## F-covered GaN(10-10) at a coverage of 2.0 F atoms/nm², starting from the clean surface, simulation cell with a 0.99 nm² cross-section parallel to the surface
r2SCAN+rVV10 results
mean Bader charge of added F bonded to 1 Ga: -0.74 e
average F-Ga distance for added F with 1 bonded Ga neighbors: 1.755 angstrom

## gas-phase dissociative electron attachment e⁻ + Sn(allyl)Cl3 → SnCl3⁻ + allyl
ωB97M-V//ωB97X-D3(BJ) results
remark: not checked against measurements
thermochemical threshold at 0 K: -1.86 eV

## the gas-phase dissociation Ni(CO)2(NMe3)⁺ → Ni(CO)2⁺ + NMe3
ωB97M-V//ωB97X-D3(BJ) results
remark: not checked against measurements; far from the other functionals; the double hybrid and the other functionals disagree
0 K dissociation energy: 2.04 eV

## diffusion of the Al interstitial or interstitialcy along the Σ5 (210)[001] symmetric tilt grain boundary in diamond-cubic Si, charge state of the defect: +1
DD-PBE0 results
remark: not checked against measurements; no finite-size charge correction; not relaxed in its magnetic state
excess migration barrier over bulk for the easiest direction: -0.62 eV

## V_O–F complex near the a-Al2O3/a-SiO2 interface, 1.2 Å into the a-Al2O3 from interface 1
HSE06 results
remark: one site in one model
total spin magnetization in charge state +1: 0.00 μB
F–Al bond length, the shortest bond of the F atom, in charge state +1: 1.784 angstrom
intrinsic atomic orbital (IAO) partial charge of F in charge state +1: -0.48 e

## AlMe3 adsorbed on 4H-SiC(000-1), with one H on each top C atom, intact molecule, surface coverage 1.02 nm^-2
rev-vdW-DF2//r2SCAN+rVV10 results
remark: not checked against measurements
adsorption energy with respect to half a free trimethylaluminum dimer: 0.02 eV

## crystalline InGaZnO4 (R3m) at a substitutional Ti doping level of 3.1×10²¹/cm³ (Ga-site fraction 25%), host crystal with unmixed Ga and Zn layers at its undoped r2SCAN lattice constants, regularly spaced neutral dopants, without spin-orbit effects
r2SCAN results
remark: not checked against measurements; dopant states pin the Fermi level, so the carrier count is an estimate
mean energy of the second-lowest majority-spin Ti d level in the conduction band (above the valence band edge): 3.89 eV
bottom of the second-lowest majority-spin Ti d level in the conduction band (above the valence band edge): 3.52 eV
top of the second-lowest majority-spin Ti d level in the conduction band (above the valence band edge): 4.47 eV
filling of the second-lowest majority-spin Ti d level in the conduction band: 1 %
share on Ti of the second-lowest majority-spin Ti d level in the conduction band: 75 %

## gas-phase reaction Ag(OEt) → Ag + OEt
ωB97M-V//PBE0-D3(BJ) results
remark: not checked against measurements
BDE_298: 182.3 kJ mol⁻¹
Gibbs free energy of reaction at 298 K and 1 bar: 145 kJ mol⁻¹
Gibbs free energy of reaction at 500 K and 1 bar: 119 kJ mol⁻¹
Gibbs free energy of reaction at 700 K and 1 bar: 93 kJ mol⁻¹

## quartz (SiO2) in P3221, interstitial silver atom (Ag_i), M_tot = 1 μ_B at q = 0, M_tot = 0 μ_B at q = -1, metastable state at q = 0
HSE06 results
remark: one charge is never the lowest (negative U); such barriers missed their lab check, and real ones can be far lower
classical activation energy for electron capture at charge 0, from the CC diagram: 1.55 eV
Marcus-theory energy barrier to electron capture, initial charge 0: 1.70 eV
Marcus barrier height for hole trapping at the defect with charge -1: 1.69 eV

## a-In–Ga–Zn–O with cation ratio In:Ga:Zn = 4:2:3, hydroxyl's O at interstitial H (charge -1; with two electrons trapped on metals)
r2SCAN ΔSCF results
remark: a learned potential made the glass; most sites may ionize in a larger cell; some sites include a lasting rearrangement of the glass; most sites are probably less stable than at charge +1
1-sigma scatter of the oxygen 1s core-electron binding energy shift (ΔCEBE) across 23 sites: 0.39 eV

## amorphous In-Ga-Zn oxide (In:Ga:Zn = 2:1:1), O atom (neighbours Ga at 1.89 Å (which has 3 O), Zn at 1.98 Å (4 O), In at 2.09 Å (5 O); 2.6 Å from the defect) at an O vacancy (charge 0; the missing O was bonded to 2 In and 1 Ga; nearest metals Ga at 1.6 Å, In at 1.7 Å, In at 2.2 Å, Zn at 3.8 Å and In at 3.9 Å)
r2SCAN results
remark: such values missed their lab check; a learned potential made the glass
¹⁷O quadrupolar coupling constant C_Q: 5.88 MHz
asymmetry parameter η of the electric field gradient tensor: 0.64

## Ge(100)-(2×1), with one H on each dimer atom, reaction Ge-H* + PCl3 → Ge-Cl* + PHCl2, 1.28 nm² cell, gas at 10 Pa
transition-state theory on optB88-vdW//r2SCAN+rVV10 results
remark: r2SCAN+rVV10 missed its lab check on sticking probabilities
Arrhenius Ea of the reaction from the adsorbed state at 250 °C: 0.94 eV
common logarithm of the forward reaction rate coefficient (per second, from the adsorbed state) at 250 °C: 3.7
base-10 logarithm of the reverse rate coefficient in s⁻¹ at 250 °C: -1.0
log10 of the reactive uptake coefficient at 250 °C: -9.6

## aqueous Ga–P cleavage intermediate of Ga(OH)2(H2O)-PH2 (cluster model for GaP) with OH⁻ as the attacking species, 1 further explicit water, etchant at 1 mol/L, hydrolysis; at this point: with the bond broken and no new group other than water on the metal
ωB97M-V/SMD//B3LYP-D4 results
IAO atomic charge at the Ga centre: 1.38 e
q_IAO(leaving P): -0.64 e

## thiospinel CuIr2S4, structure optimized with r2SCAN
HSE06 + Boltzmann transport with a constant mean free path results
remark: not checked against measurements
transverse Lorentz-force magnetoresistance Δρ/ρ (mean over three axes, B × MFP = 100 T nm): 1.3 %
transverse Lorentz-force magnetoresistance Δρ/ρ (mean over three axes, B × MFP = 1000 T nm): 44 %
longitudinal orbital MR ratio [ρ(B) − ρ(0)]/ρ(0) at Bℓ = 100 T nm, three-axis mean: 0.91 %
longitudinal orbital MR ratio [ρ(B) − ρ(0)]/ρ(0) at Bℓ = 1000 T nm, three-axis mean: 22 %

## Ir in Fm-3m, free-standing 0.68 nm thick (110) film, 5 atomic layers, with 9.5 O atoms/nm² adsorbed in an ordered layer on the top face, 300 K, current along [001]
RPBE on rescaled r2SCAN geometries results
remark: not checked against measurements; for the clean film: functionals differ widely on its moments
ballistic conductance ratio G/G_clean (same crystallographic direction): 0.490

## NiSi2, close-packed B-type step (triangular microfacet) on the (111) surface, cubic fluorite, unreconstructed, terrace termination: full Si-Ni-Si layer, step height: one layer, vicinal plane: (221), terrace width: 11.0 Å, edge: lowest in PBEsol energy at midpoint μ, least coordinated edge atom: Ni (CN 6), edge composition: stoichiometric
LDA on rescaled PBEsol geometries results
remark: such dipoles came out smaller than the few measured ones
step dipole per period along the edge (positive values lower the work function): -0.167 D

## interstitial Ta in amorphous TaC, relaxed from the largest voids, site-averaged
PBEsol on r2SCAN geometries results
remark: not checked against measurements; a learned potential made the glass; the glass settled further at some sites
solution energy referenced to bulk Ta: -1.38 eV

## regular Si-Si bond with added F near the interface of Si4O5N2 on Si(001), located in Si, interface 1 at a distance of 1.0 Å
r2SCAN results
remark: one site in one model; not checked against measurements
binding energy Eb (> 0 if bound) with respect to the F interstitial 5.3 Å deep in Si, for EF at the Si VBM: 1.55 eV
energy gained on trapping F from an interstitial site 5.3 Å deep in the Si with EF at Si midgap: 1.55 eV

## Ti(OtBu)4 adsorbed on hydroxylated α-Al2O3(0001), with 15.3 bridging OH per nm², intact molecule, surface coverage 0.73 nm^-2
ωB97M-V//r2SCAN+rVV10 results
remark: not checked against measurements
binding energy to the surface (negative if bound): -1.20 eV

## gaseous NiClBr⁺, quartet, cation of: bromochloronickel
ωB97X-D3(BJ) results
remark: a ground state's spin is unsure
distance between Ni and Cl: 2.025 angstrom
distance between Ni and Br: 2.337 angstrom
Br–Ni–Cl angle: 179 deg

## an isolated pair of neutral Mn and Lu atoms, lowest electronic state found, relative to the separate atoms
scalar-relativistic MP2 results
remark: not checked against measurements; far from CCSD(T), as second order isn't enough
E_int at R = 1.2 Å: 37.46 eV
E_int at R = 1.3 Å: 20.18 eV
E_int at R = 1.4 Å: 10.18 eV
E_int at R = 1.5 Å: 5.317 eV

## formation of [Au(C3H4N2)(OH)] from [Au(H2O)2]⁺ and C3H3N2⁻ in aqueous solution with loss of H2O, ligand, in any protonation state: pyrazole
ωB97M-V/SMD//B3LYP-D4 with 12 explicit outer waters plus a DLPNO-CCSD(T) correction found without them results
remark: the same calculation in ωB97M-V/SMD missed its lab check; the method's mean absolute error on like measurements is 2.3 log units
log10 K_assoc at T = 25 °C: 19.2

## single gas-phase pair of neutral I and Hf atoms, energies in the center-of-mass system, collision at zero impact parameter, lowest state found
scalar-relativistic r2SCAN results
remark: not checked against measurements; lacks spin-orbit coupling, which matters here
apsis of the collision at 1 eV: 2.049 angstrom
apsis of the collision at 3 eV: 1.971 angstrom
apsis of the collision at 10 eV: 1.803 angstrom
apsis of the collision at 30 eV: 1.572 angstrom
apsis of the collision at 100 eV: 1.267 angstrom

## MeOH adsorbed on Mo(110), with half a layer of O in threefold hollows (2×1), coverage 0.89 per nm², intact
rev-vdW-DF2 results
remark: not checked against measurements
binding energy to the surface (negative if bound): -0.86 eV